| Formula | Symmetry | System | Functional | Remark | Result |
|---|---|---|---|---|---|
| InN4Sc2Y | I-4m2, tetragonal | zirconium incorporated on the yttrium sublattice (ZrY), 1 in 4 | vdW-DF-cx | - | calculated energy gap between occupied and unoccupied states 0.000 eV |
| GeO8SiZr2 | Imm2, orthorhombic | - | hybrid DFT (HSE06) | - | calculated energy band gap 4.12 eV |
| Ga2SeS | P-6m2 | neutral Ga vacancy (next to 1 Ga and 3 S), 32-atom cell, from the pure elements | PBEsol+D3(BJ) | doubtful: it includes the strain energy of another functional's geometry | E_f 3.42 eV |
| AlAsGaSb | R3m, rhombohedral | (11-20) face, 8.3 Å film | DFT (PBEsol) | - | calculated minimum direct energy gap 1.047 eV |
| ZrSn2Se6 | C2/m | sheet, 2 layers | PBE+D3(BJ) | - | IP 5.78 eV |
| GeIn2O7Si | Cm, monoclinic | neutral missing oxygen atom (VO) (site 5 of 5), 33-atom cell | HSE06@PBE | - | calculated widest band gap in the vicinity of the Fermi level 3.252 eV; calculated energy gap between occupied and unoccupied states 3.252 eV |
| LaSbTe | P4/nmm, tetragonal | neutral antimony-on-tellurium antisite (SbTe), 24-atom cell | DFT (PBEsol) | doubtful | mean density of states in a window of roughly ±0.4 eV centred on EF 0.305 states/eV per atom |
| PbSSe2Sn3Te | Pmmm, orthorhombic | - | PET-OMat-S (machine-learned potential) | - | volume 28.8 Å3/atom |
| MgHgTe2 | R3m | neutral Hg interstitial, 28-atom cell, from the pure elements | DFT (PBEsol) | - | E_f 0.89 eV |
| CaO6PbZr2 | Pmm2, orthorhombic | - | WC | - | volume 14.2 Å3/atom |
| PdPt5Ge3 | Amm2 | (010) surface, 11.8 Å film | DFT (PBEsol) | - | mean density of states in a window of roughly ±0.2 eV centred on EF 0.305 states/eV per atom |
| L11 CuPt | - | silver incorporated on the copper sublattice (AgCu), 6.25% Ag | DFT (PBEsol) | - | unit cell dimension a 2.712 Å; c-axis lattice parameter 12.82 Å; average distance from the dopant site to its 12 nearest neighbors 2.723 Å; volumetric strain based on volume per atom 1.066 % |
| Ga2N3Y | P3m1, trigonal | neutral missing yttrium atom (VY), 24-atom cell, from the pure elements | DFT (r2SCAN) | - | E_f 4.56 eV |
| In6S2SeTe3 | - | 2D form | PBE0@PBE | doubtful | E_vac − E_CBM 3.63 eV |
| RuO2 | P42/mnm | Ir substituting for Ru, 1 in 8 | DFT (PBEsol) | - | unit cell dimension a 4.466 Å; c-axis lattice parameter 3.106 Å; average distance from the dopant site to its 6 nearest neighbors 1.979 Å; volumetric strain based on volume per atom 0.372 % |
| iron selenide (FeSe) | P4/nmm, tetragonal | - | LDA (VWN) | doubtful: a missing or small moment may come from starting with too little spin, or none | mean density of states in a window of roughly ±0.4 eV centred on EF 0.799 states/eV per atom |